First-principles data

2H-WS2 [P63/mmc], C on S's site next to a vacancy of S, 2H polytype, at the measured lattice, charge -1, Cs but nearly C3v symmetry
functional: r2SCAN
average distance between the defect C atom and 3 neighboring W atoms: 1.969 Å
total spin magnetic moment: 1 Bohr magnetons